Relaxed structures from a DFT study of Ru substituting for Cu at the coincidence interface of Al-terminated θ-CuAl2(001) with Ta-terminated WC-type TaN(0001)

They can include metastable forms and reference structures, such as a clean host or a free molecule. Learned potentials proposed many of the starting structures, and made any amorphous part.

A periodic cell (Al62Cu30N45RuTa60), relaxed in r2SCAN with the first 48 atoms held:
198
Lattice="6.0007 6.0007 0 -12.0015 6.0007 0 -0.9272 -0.064 23.9931" pbc="T T T"
Cu -1.676 2.666 0.045
Cu 0.016 4.354 0.049
Al -8.408 5.082 0.227
Al -3.831 6.52 0.214
Al -1 6.489 0.239
Al 1.745 6.916 0.224
Al -7.107 9.763 0.186
Al -3.812 3.678 0.258
Al -6.543 7.135 0.324
Al -4.467 9.224 0.326
Al 0.644 2.031 0.43
Al 2.367 4.183 0.426
Al 4.484 6.301 0.42
Al -0.233 8.9 1.346
N -9.531 5.256 20.32
N -7.523 7.259 20.347
N -5.535 9.249 20.348
N -1.137 2.862 20.418
N -3.934 3.651 20.368
N -6.737 4.447 20.389
N 0.883 4.844 20.41
N -1.928 5.659 20.368
N -12.331 6.046 20.366
N -4.745 6.469 20.356
N 2.879 6.842 20.411
N 0.071 7.654 20.395
N -10.321 8.055 20.365
N -2.721 8.462 20.39
N -8.333 10.058 20.376
Ta -4.314 2.047 21.843
Ta -5.137 4.861 21.806
Ta -7.973 5.676 21.791
Ta -0.339 6.023 21.839
Ta -10.721 6.429 21.774
Ta -3.154 6.846 21.805
Ta -8.712 8.436 21.81
Ta -3.969 9.682 21.793
Ta -6.727 10.421 21.815
Ta -1.525 1.22 21.89
Ta 0.488 3.234 21.888
Ta -2.366 4.076 21.852
Ta 2.478 5.23 21.939
Ta -5.948 7.657 21.87
Ta -1.124 8.832 21.93
Cu -6.841 4.748 23.86
Cu -3.059 8.53 23.858
Cu -11.805 5.641 23.961
Cu -9.945 7.494 23.956
Cu -8.204 8.424 1.93
Cu -2.832 2.009 1.964
Cu -5.317 5.312 2.045
Cu 0.59 5.517 1.996
Cu -5.74 10.873 1.963
Cu -2.635 8.089 2.118
Al -1.366 3.997 2.483
Al -9.68 6.32 2.541
Al -0.567 1.17 3.003
Al 1.445 3.199 2.969
Al -7.718 10.376 3.223
Al -4.586 3.17 3.33
Al -7.743 4.32 3.251
Al -3.286 5.996 3.33
Al -6.478 7.224 3.266
Al 2.457 6.182 3.365
Al -0.555 7.242 3.415
Al -4.523 9.189 3.375
Cu -8.636 8.067 4.23
Cu -2.503 2.265 4.333
Cu -5.517 11.262 4.329
Cu 0.389 5.143 4.384
Cu -5.581 5.217 4.399
Cu -2.585 8.163 4.545
Al -6.621 9.232 5.322
Al 2.446 4.133 5.405
Al -3.518 4.253 5.495
Al 4.399 6.209 5.513
Al -10.605 7.195 5.521
Al -0.473 3.148 5.608
Al -6.552 3.154 5.572
Al -7.727 5.972 5.559
Al 1.376 7.225 5.618
Al -4.684 7.293 5.591
Al -1.577 6.088 5.733
Al -3.625 10.057 6.005
Cu -8.477 8.095 6.649
Cu -2.555 2.275 6.722
Cu 0.554 5.126 6.84
Cu -5.531 5.198 6.77
Cu -5.673 11.234 6.797
Cu -2.436 8.03 7.031
Cu -6.07 8.885 7.629
Al 3.894 4.44 7.662
Al -4.928 2.894 7.809
Al 1.407 2.947 7.826
Al -2.948 4.922 7.992
Al -7.472 4.064 8.133
Al -9.697 6.181 8.097
Al -0.737 1.183 8.18
Al 2.16 6.415 8.236
Al -6.933 6.715 8.195
Al -0.719 6.646 8.387
Al -4.303 7.283 8.411
Cu -0.71 3.932 8.61
Ru -3.831 9.739 8.757
Cu -2.746 2.541 9.021
Cu -5.249 4.997 9.12
Cu -8.567 8.339 9.057
Cu -6.206 10.863 9.116
Al 3.745 4.132 10.748
Al -2.725 8.479 10.73
Al 0.833 4.888 10.754
Al -9.597 5.247 10.797
Al -1.885 5.681 10.784
Al 2.812 6.945 10.849
Al 0.021 7.66 10.839
Al -10.288 8.096 10.797
Al -5.452 9.184 10.755
Al -0.347 0.27 10.934
Al -1.165 2.918 10.855
Al -3.957 3.666 10.863
Al -6.812 4.464 10.881
Al -4.725 6.472 10.935
Al -7.499 7.209 10.889
Ta -1.539 1.28 13.139
Ta -4.346 2.061 13.124
Ta 0.489 3.257 13.1
Ta -2.325 4.078 13.116
Ta 2.488 5.264 13.084
Ta -7.921 5.657 13.101
Ta -0.317 6.052 13.125
Ta -10.702 6.463 13.107
Ta -3.111 6.867 13.11
Ta -5.917 7.67 13.101
Ta -8.708 8.472 13.136
Ta -1.132 8.857 13.113
Ta -3.915 9.658 13.148
Ta -6.702 10.47 13.102
Ta -5.121 4.856 13.159
N -1.129 2.876 14.59
N -3.931 3.664 14.596
N -6.737 4.463 14.591
N 0.88 4.862 14.576
N -9.531 5.274 14.582
N -1.927 5.673 14.592
N -12.328 6.074 14.576
N -4.727 6.474 14.588
N 2.863 6.866 14.589
N -7.527 7.271 14.58
N 0.062 7.665 14.593
N -10.326 8.079 14.582
N -2.725 8.463 14.59
N -5.532 9.275 14.582
N -8.327 10.079 14.576
Ta -1.527 1.263 16.034
Ta -4.328 2.058 16.035
Ta 0.475 3.264 16.027
Ta -2.326 4.06 16.032
Ta -5.127 4.86 16.031
Ta 2.474 5.263 16.027
Ta -7.926 5.662 16.019
Ta -0.324 6.059 16.032
Ta -10.728 6.467 16.017
Ta -3.125 6.859 16.027
Ta -5.926 7.663 16.02
Ta -8.725 8.466 16.02
Ta -1.125 8.858 16.032
Ta -3.926 9.663 16.019
Ta -6.728 10.467 16.017
N -1.129 2.861 17.492
N -3.929 3.657 17.488
N -6.731 4.456 17.481
N 0.873 4.86 17.492
N -9.53 5.263 17.465
N -1.927 5.66 17.486
N -12.335 6.065 17.474
N -4.73 6.462 17.477
N 2.871 6.859 17.494
N -7.529 7.263 17.469
N 0.071 7.659 17.492
N -10.333 8.068 17.474
N -2.725 8.46 17.481
N -5.531 9.262 17.469
N -8.333 10.068 17.477
Ta -4.328 2.05 18.948
Ta -2.327 4.054 18.942
Ta -5.129 4.853 18.931
Ta -7.926 5.653 18.914
Ta -0.324 6.054 18.946
Ta -10.73 6.458 18.912
Ta -3.126 6.856 18.93
Ta -5.928 7.656 18.922
Ta -8.728 8.459 18.922
Ta -3.925 9.654 18.915
Ta -6.73 10.457 18.923
Ta -1.528 1.257 18.954
Ta 0.472 3.256 18.953
Ta 2.473 5.255 18.956
Ta -1.126 8.854 18.953

A periodic cell (Al62Cu30N45RuTa60), relaxed in r2SCAN with the first 48 atoms held:
198
Lattice="6.0007 6.0007 0 -12.0015 6.0007 0 -0.9272 -0.064 23.9931" pbc="T T T"
Cu -1.676 2.666 0.045
Cu 0.016 4.354 0.049
Al -8.408 5.082 0.227
Al -3.831 6.52 0.214
Al -1 6.489 0.239
Al 1.745 6.916 0.224
Al -7.107 9.763 0.186
Al -3.812 3.678 0.258
Al -6.543 7.135 0.324
Al -4.467 9.224 0.326
Al 0.644 2.031 0.43
Al 2.367 4.183 0.426
Al 4.484 6.301 0.42
Al -0.233 8.9 1.346
N -9.531 5.256 20.32
N -7.523 7.259 20.347
N -5.535 9.249 20.348
N -1.137 2.862 20.418
N -3.934 3.651 20.368
N -6.737 4.447 20.389
N 0.883 4.844 20.41
N -1.928 5.659 20.368
N -12.331 6.046 20.366
N -4.745 6.469 20.356
N 2.879 6.842 20.411
N 0.071 7.654 20.395
N -10.321 8.055 20.365
N -2.721 8.462 20.39
N -8.333 10.058 20.376
Ta -4.314 2.047 21.843
Ta -5.137 4.861 21.806
Ta -7.973 5.676 21.791
Ta -0.339 6.023 21.839
Ta -10.721 6.429 21.774
Ta -3.154 6.846 21.805
Ta -8.712 8.436 21.81
Ta -3.969 9.682 21.793
Ta -6.727 10.421 21.815
Ta -1.525 1.22 21.89
Ta 0.488 3.234 21.888
Ta -2.366 4.076 21.852
Ta 2.478 5.23 21.939
Ta -5.948 7.657 21.87
Ta -1.124 8.832 21.93
Cu -6.841 4.748 23.86
Cu -3.059 8.53 23.858
Cu -11.805 5.641 23.961
Cu -9.945 7.494 23.956
Cu -8.242 8.487 1.948
Cu -5.789 10.912 1.934
Cu -2.856 2.063 1.962
Cu 0.604 5.543 2.009
Cu -5.385 5.391 2.053
Cu -2.603 8.17 2.102
Al -1.356 4.042 2.412
Al -9.696 6.4 2.521
Al -0.586 1.248 2.959
Al 1.451 3.287 3.032
Al -4.581 3.262 3.334
Al 4.294 4.429 3.275
Al -7.713 4.474 3.251
Al -3.309 6.135 3.289
Al -6.45 7.352 3.272
Al -4.497 9.292 3.296
Al 2.473 6.255 3.383
Al -0.51 7.321 3.418
Cu -2.435 2.402 4.309
Cu -8.585 8.203 4.28
Cu -5.499 11.38 4.259
Cu 0.394 5.233 4.406
Cu -5.555 5.338 4.423
Cu -2.525 8.317 4.502
Al -3.43 4.416 5.41
Al -10.632 7.399 5.444
Al -6.581 9.343 5.412
Al 2.503 4.348 5.544
Al 4.452 6.39 5.527
Al -6.492 3.294 5.577
Al -7.64 6.177 5.63
Al 1.435 7.392 5.59
Al -4.615 7.453 5.556
Al -1.566 6.287 5.724
Al -3.563 10.291 5.742
Al -0.442 3.369 5.872
Cu -2.538 2.462 6.723
Cu -8.598 8.274 6.681
Cu -5.584 11.454 6.679
Cu -5.363 5.355 6.791
Cu 0.564 5.431 6.86
Cu -2.461 8.32 6.988
Cu -5.285 9.056 7.446
Al 2.632 6.281 7.883
Al -7.59 10.266 7.907
Al -5.113 2.678 7.988
Al 1.544 3.417 8.026
Al -7.382 4.391 7.972
Al -3.035 4.675 8.003
Al -9.499 6.257 7.957
Al -6.723 7.125 8.146
Al -0.58 1.383 8.169
Al -0.988 6.628 8.411
Al -4.002 7.189 8.477
Ru -0.757 3.967 8.679
Cu -3.493 9.73 8.937
Cu -2.832 2.349 9.03
Cu -5.503 11.148 8.997
Cu -5.264 5.007 9.137
Cu -8.63 8.299 9.119
Al 0.742 4.76 10.727
Al 1.629 2.042 10.823
Al -3.977 3.612 10.848
Al 3.657 4.045 10.807
Al -6.902 4.404 10.821
Al -9.597 5.306 10.84
Al -1.85 5.506 10.769
Al 2.777 6.828 10.84
Al -0.023 7.625 10.843
Al -2.717 8.348 10.846
Al -5.488 9.28 10.762
Al -0.405 0.103 10.934
Al -1.192 2.809 10.859
Al -4.749 6.493 10.929
Al -7.474 7.194 10.87
Ta -1.555 1.234 13.133
Ta -4.357 2.035 13.123
Ta 0.475 3.223 13.114
Ta -2.343 4.039 13.125
Ta -5.141 4.833 13.144
Ta 2.455 5.226 13.088
Ta -7.933 5.639 13.1
Ta -0.33 6.022 13.124
Ta -10.727 6.435 13.128
Ta -3.117 6.819 13.12
Ta -5.929 7.652 13.107
Ta -8.732 8.437 13.146
Ta -1.131 8.832 13.122
Ta -3.925 9.632 13.135
Ta -6.733 10.431 13.119
N -1.145 2.844 14.589
N -3.952 3.643 14.593
N -6.745 4.447 14.591
N 0.863 4.84 14.582
N -9.538 5.247 14.584
N -1.931 5.644 14.596
N -12.346 6.047 14.587
N -4.739 6.449 14.587
N 2.849 6.84 14.587
N -7.535 7.249 14.583
N 0.054 7.645 14.595
N -10.339 8.048 14.594
N -2.734 8.441 14.587
N -5.538 9.253 14.587
N -8.349 10.053 14.584
Ta -1.539 1.244 16.035
Ta -4.337 2.041 16.035
Ta 0.463 3.243 16.031
Ta -2.336 4.041 16.033
Ta -5.134 4.843 16.03
Ta 2.463 5.244 16.031
Ta -7.933 5.645 16.02
Ta -0.333 6.042 16.034
Ta -10.738 6.446 16.023
Ta -3.131 6.842 16.028
Ta -5.932 7.645 16.022
Ta -8.735 8.447 16.026
Ta -1.133 8.842 16.034
Ta -3.933 9.644 16.021
Ta -6.738 10.448 16.023
N -1.136 2.848 17.494
N -3.935 3.645 17.488
N -6.735 4.445 17.481
N 0.866 4.847 17.494
N -9.535 5.249 17.466
N -1.933 5.647 17.487
N -12.342 6.052 17.478
N -4.735 6.45 17.477
N 2.864 6.847 17.495
N -7.534 7.25 17.471
N 0.065 7.647 17.493
N -10.34 8.055 17.478
N -2.73 8.448 17.481
N -5.536 9.25 17.471
N -8.34 10.055 17.48
Ta -4.331 2.044 18.948
Ta -2.33 4.047 18.943
Ta -5.131 4.846 18.931
Ta -7.928 5.646 18.915
Ta -0.327 6.047 18.947
Ta -10.734 6.451 18.913
Ta -3.128 6.849 18.93
Ta -5.93 7.65 18.923
Ta -8.731 8.451 18.924
Ta -3.927 9.647 18.916
Ta -6.733 10.45 18.925
Ta -1.532 1.25 18.955
Ta 0.468 3.249 18.954
Ta 2.469 5.248 18.957
Ta -1.128 8.847 18.953

A periodic cell (Al62Cu30N45RuTa60), relaxed in r2SCAN with the first 48 atoms held:
198
Lattice="6.0007 6.0007 0 -12.0015 6.0007 0 -0.9272 -0.064 23.9931" pbc="T T T"
Cu -1.676 2.666 0.045
Cu 0.016 4.354 0.049
Al -8.408 5.082 0.227
Al -3.831 6.52 0.214
Al -1 6.489 0.239
Al 1.745 6.916 0.224
Al -7.107 9.763 0.186
Al -3.812 3.678 0.258
Al -6.543 7.135 0.324
Al -4.467 9.224 0.326
Al 0.644 2.031 0.43
Al 2.367 4.183 0.426
Al 4.484 6.301 0.42
Al -0.233 8.9 1.346
N -9.531 5.256 20.32
N -7.523 7.259 20.347
N -5.535 9.249 20.348
N -1.137 2.862 20.418
N -3.934 3.651 20.368
N -6.737 4.447 20.389
N 0.883 4.844 20.41
N -1.928 5.659 20.368
N -12.331 6.046 20.366
N -4.745 6.469 20.356
N 2.879 6.842 20.411
N 0.071 7.654 20.395
N -10.321 8.055 20.365
N -2.721 8.462 20.39
N -8.333 10.058 20.376
Ta -4.314 2.047 21.843
Ta -5.137 4.861 21.806
Ta -7.973 5.676 21.791
Ta -0.339 6.023 21.839
Ta -10.721 6.429 21.774
Ta -3.154 6.846 21.805
Ta -8.712 8.436 21.81
Ta -3.969 9.682 21.793
Ta -6.727 10.421 21.815
Ta -1.525 1.22 21.89
Ta 0.488 3.234 21.888
Ta -2.366 4.076 21.852
Ta 2.478 5.23 21.939
Ta -5.948 7.657 21.87
Ta -1.124 8.832 21.93
Cu -6.841 4.748 23.86
Cu -3.059 8.53 23.858
Cu -11.805 5.641 23.961
Cu -9.945 7.494 23.956
Cu -8.216 8.458 1.94
Cu -5.766 10.871 1.932
Cu -2.833 2.001 1.952
Cu -5.32 5.333 2.041
Cu 0.617 5.505 2.018
Cu -2.572 8.081 2.089
Al -1.34 3.99 2.443
Al -9.671 6.364 2.524
Al -0.545 1.205 2.978
Al 1.486 3.236 3.052
Al -7.721 4.41 3.246
Al -6.428 7.282 3.245
Al -4.545 3.202 3.315
Al -3.24 6.039 3.287
Al -4.476 9.214 3.282
Al -7.696 10.393 3.266
Al 2.479 6.207 3.399
Al -0.483 7.283 3.426
Cu -5.471 11.316 4.248
Cu -2.431 2.309 4.299
Cu -8.541 8.139 4.267
Cu 0.427 5.204 4.426
Cu -5.519 5.265 4.38
Cu -2.511 8.232 4.487
Al -3.4 4.324 5.421
Al -6.53 9.269 5.356
Al 2.537 4.261 5.549
Al 4.467 6.277 5.529
Al -10.53 7.272 5.46
Al -4.578 7.37 5.549
Al -6.484 3.216 5.564
Al -0.389 3.188 5.609
Al -7.602 6.093 5.591
Al 1.421 7.301 5.646
Al -1.561 6.201 5.749
Al -3.516 10.215 5.729
Cu -2.487 2.356 6.691
Cu -5.379 5.263 6.69
Cu -8.457 8.179 6.676
Cu -5.54 11.326 6.658
Cu 0.544 5.216 6.885
Cu -2.432 8.259 6.971
Cu -5.349 8.951 7.434
Al -7.633 10.268 7.843
Al 1.527 3.125 7.882
Al -5.021 2.715 8.009
Al -7.341 4.285 8.01
Al -2.971 4.652 8.032
Al -9.495 6.194 7.971
Al 2.528 6.232 7.981
Al -0.55 1.199 8.076
Al -6.677 6.955 8.21
Al -0.915 6.611 8.417
Al -3.96 7.134 8.475
Cu -0.689 3.852 8.583
Cu -3.528 9.665 8.884
Cu -2.653 2.317 8.999
Cu -5.545 11.034 8.997
Ru -5.201 4.997 9.148
Cu -8.587 8.278 9.108
Al 1.666 2.055 10.806
Al -3.929 3.602 10.811
Al -6.87 4.41 10.832
Al 0.773 4.838 10.79
Al -9.587 5.271 10.832
Al -1.965 5.65 10.813
Al 2.774 6.87 10.834
Al 0.006 7.648 10.83
Al -5.484 9.263 10.799
Al -8.324 10.06 10.782
Al -0.377 0.141 10.904
Al -1.189 2.878 10.86
Al -7.458 7.162 10.873
Al -2.729 8.413 10.875
Al -4.742 6.538 10.95
Ta -1.543 1.249 13.132
Ta -4.351 2.043 13.117
Ta 0.472 3.243 13.106
Ta -2.337 4.057 13.114
Ta -5.137 4.841 13.133
Ta 2.465 5.244 13.098
Ta -7.933 5.649 13.109
Ta -0.333 6.039 13.134
Ta -10.719 6.451 13.118
Ta -3.119 6.844 13.145
Ta -5.938 7.668 13.121
Ta -8.728 8.455 13.138
Ta -1.132 8.837 13.124
Ta -6.729 10.448 13.116
Ta -3.929 9.652 13.151
N -1.141 2.857 14.589
N -3.946 3.656 14.586
N -6.74 4.456 14.587
N 0.867 4.851 14.582
N -9.539 5.261 14.59
N -1.935 5.655 14.6
N -12.341 6.061 14.585
N -4.743 6.455 14.589
N 2.856 6.853 14.589
N -7.537 7.258 14.587
N 0.058 7.653 14.597
N -10.339 8.065 14.588
N -2.736 8.457 14.601
N -5.541 9.266 14.595
N -8.344 10.065 14.585
Ta -1.536 1.253 16.034
Ta -4.335 2.049 16.033
Ta 0.465 3.253 16.031
Ta -2.334 4.05 16.032
Ta -5.133 4.85 16.027
Ta 2.466 5.253 16.032
Ta -7.933 5.654 16.022
Ta -0.332 6.049 16.037
Ta -10.737 6.457 16.022
Ta -3.132 6.851 16.034
Ta -5.933 7.654 16.026
Ta -8.734 8.456 16.025
Ta -1.132 8.85 16.035
Ta -3.933 9.654 16.027
Ta -6.737 10.458 16.024
N -1.135 2.854 17.493
N -3.934 3.65 17.486
N -6.735 4.45 17.481
N 0.867 4.853 17.495
N -9.535 5.256 17.468
N -1.932 5.652 17.488
N -12.341 6.059 17.478
N -4.736 6.455 17.479
N 2.865 6.853 17.495
N -7.534 7.256 17.472
N 0.067 7.653 17.493
N -10.339 8.061 17.477
N -2.73 8.454 17.484
N -5.537 9.256 17.474
N -8.339 10.061 17.481
Ta -4.33 2.047 18.948
Ta -2.33 4.05 18.943
Ta -5.131 4.849 18.931
Ta -7.928 5.649 18.916
Ta -0.326 6.051 18.948
Ta -10.733 6.455 18.914
Ta -3.128 6.852 18.932
Ta -5.93 7.652 18.925
Ta -8.731 8.455 18.924
Ta -3.927 9.651 18.918
Ta -6.733 10.453 18.926
Ta -1.531 1.253 18.955
Ta 0.468 3.252 18.954
Ta 2.47 5.252 18.957
Ta -1.128 8.85 18.954

A periodic cell (Al62Cu30N45RuTa60), relaxed in r2SCAN with the first 48 atoms held:
198
Lattice="6.0007 6.0007 0 -12.0015 6.0007 0 -0.9272 -0.064 23.9931" pbc="T T T"
Cu -1.676 2.666 0.045
Cu 0.016 4.354 0.049
Al -8.408 5.082 0.227
Al -3.831 6.52 0.214
Al -1 6.489 0.239
Al 1.745 6.916 0.224
Al -7.107 9.763 0.186
Al -3.812 3.678 0.258
Al -6.543 7.135 0.324
Al -4.467 9.224 0.326
Al 0.644 2.031 0.43
Al 2.367 4.183 0.426
Al 4.484 6.301 0.42
Al -0.233 8.9 1.346
N -9.531 5.256 20.32
N -7.523 7.259 20.347
N -5.535 9.249 20.348
N -1.137 2.862 20.418
N -3.934 3.651 20.368
N -6.737 4.447 20.389
N 0.883 4.844 20.41
N -1.928 5.659 20.368
N -12.331 6.046 20.366
N -4.745 6.469 20.356
N 2.879 6.842 20.411
N 0.071 7.654 20.395
N -10.321 8.055 20.365
N -2.721 8.462 20.39
N -8.333 10.058 20.376
Ta -4.314 2.047 21.843
Ta -5.137 4.861 21.806
Ta -7.973 5.676 21.791
Ta -0.339 6.023 21.839
Ta -10.721 6.429 21.774
Ta -3.154 6.846 21.805
Ta -8.712 8.436 21.81
Ta -3.969 9.682 21.793
Ta -6.727 10.421 21.815
Ta -1.525 1.22 21.89
Ta 0.488 3.234 21.888
Ta -2.366 4.076 21.852
Ta 2.478 5.23 21.939
Ta -5.948 7.657 21.87
Ta -1.124 8.832 21.93
Cu -6.841 4.748 23.86
Cu -3.059 8.53 23.858
Cu -11.805 5.641 23.961
Cu -9.945 7.494 23.956
Cu -8.211 8.452 1.939
Cu -5.76 10.898 1.932
Cu -2.845 2.034 1.964
Cu -5.331 5.346 2.048
Cu 0.614 5.532 1.997
Cu -2.613 8.12 2.114
Al -1.356 4.029 2.441
Al -9.677 6.371 2.537
Al -0.56 1.23 2.986
Al 1.463 3.253 3.013
Al -7.693 10.41 3.234
Al -4.581 3.214 3.337
Al -7.718 4.403 3.27
Al -3.282 6.057 3.328
Al -6.428 7.297 3.261
Al -4.501 9.244 3.319
Al 2.477 6.215 3.385
Al -0.533 7.28 3.416
Cu -8.568 8.16 4.248
Cu -2.464 2.329 4.317
Cu -5.471 11.348 4.257
Cu 0.397 5.201 4.386
Cu -5.532 5.288 4.413
Cu -2.556 8.231 4.532
Al -6.528 9.344 5.356
Al -3.46 4.328 5.465
Al 2.485 4.273 5.487
Al 4.435 6.289 5.524
Al -10.551 7.305 5.476
Al -6.496 3.224 5.564
Al -0.414 3.203 5.648
Al -7.629 6.087 5.58
Al 1.397 7.289 5.609
Al -4.656 7.402 5.638
Al -1.574 6.185 5.74
Al -3.543 10.224 5.798
Cu -8.438 8.228 6.603
Cu -2.529 2.373 6.707
Cu -5.549 11.368 6.682
Cu 0.505 5.231 6.847
Cu -5.417 5.253 6.787
Cu -2.444 8.218 6.989
Cu -5.763 8.966 7.654
Al -7.792 10.47 7.768
Al -4.971 2.811 7.887
Al 1.565 3.22 7.944
Al -7.417 4.231 8.009
Al -2.96 4.766 8.016
Al -0.614 1.262 8.08
Al -9.556 6.344 8.099
Al 2.335 6.351 8.078
Al -6.793 6.84 8.197
Al -0.87 6.669 8.391
Al -4.094 7.198 8.451
Cu -0.704 3.897 8.582
Cu -3.647 9.705 8.787
Cu -2.715 2.439 9.015
Cu -5.643 11.102 9.009
Cu -5.244 4.975 9.145
Ru -8.432 8.421 9.131
Al -5.725 9.166 10.655
Al -1.154 2.873 10.849
Al -3.941 3.63 10.839
Al 3.647 4.185 10.807
Al 0.808 4.846 10.771
Al -9.674 5.195 10.834
Al -1.912 5.652 10.8
Al 2.783 6.909 10.839
Al -0.009 7.641 10.829
Al -10.292 8.054 10.754
Al -2.789 8.433 10.841
Al -0.361 0.187 10.939
Al -6.856 4.404 10.858
Al -4.752 6.496 10.937
Al -7.518 7.076 10.898
Ta -1.544 1.262 13.138
Ta -4.352 2.046 13.118
Ta 0.487 3.247 13.097
Ta -2.328 4.055 13.113
Ta 2.466 5.253 13.102
Ta -7.939 5.624 13.112
Ta -0.328 6.039 13.128
Ta -10.71 6.451 13.12
Ta -3.124 6.836 13.131
Ta -5.933 7.653 13.108
Ta -8.719 8.457 13.123
Ta -1.139 8.835 13.125
Ta -3.946 9.632 13.13
Ta -6.714 10.452 13.111
Ta -5.133 4.836 13.151
N -1.135 2.86 14.589
N -3.939 3.651 14.591
N -6.742 4.447 14.595
N 0.87 4.85 14.581
N -9.542 5.252 14.584
N -1.932 5.656 14.598
N -12.339 6.066 14.582
N -4.74 6.452 14.593
N 2.857 6.858 14.593
N -7.539 7.254 14.575
N 0.056 7.653 14.597
N -10.327 8.068 14.58
N -2.738 8.45 14.591
N -5.545 9.258 14.589
N -8.339 10.063 14.575
Ta -1.532 1.254 16.035
Ta -4.333 2.049 16.035
Ta 0.47 3.254 16.029
Ta -2.331 4.049 16.032
Ta -5.132 4.847 16.032
Ta 2.469 5.253 16.031
Ta -7.934 5.65 16.02
Ta -0.33 6.048 16.036
Ta -10.734 6.456 16.018
Ta -3.132 6.848 16.031
Ta -5.933 7.65 16.021
Ta -8.731 8.455 16.018
Ta -1.133 8.847 16.035
Ta -3.934 9.65 16.021
Ta -6.735 10.457 16.019
N -1.133 2.855 17.493
N -3.933 3.649 17.488
N -6.735 4.448 17.482
N 0.87 4.852 17.494
N -9.535 5.254 17.465
N -1.931 5.652 17.488
N -12.339 6.058 17.476
N -4.735 6.453 17.479
N 2.867 6.853 17.495
N -7.533 7.255 17.469
N 0.067 7.652 17.493
N -10.337 8.061 17.474
N -2.731 8.452 17.482
N -5.536 9.254 17.47
N -8.337 10.06 17.478
Ta -4.33 2.047 18.948
Ta -2.329 4.049 18.943
Ta -5.131 4.848 18.931
Ta -7.928 5.649 18.915
Ta -0.326 6.05 18.948
Ta -10.733 6.454 18.912
Ta -3.128 6.852 18.931
Ta -5.93 7.652 18.923
Ta -8.73 8.454 18.922
Ta -3.928 9.65 18.916
Ta -6.732 10.453 18.924
Ta -1.53 1.253 18.955
Ta 0.47 3.252 18.953
Ta 2.471 5.251 18.957
Ta -1.128 8.85 18.954
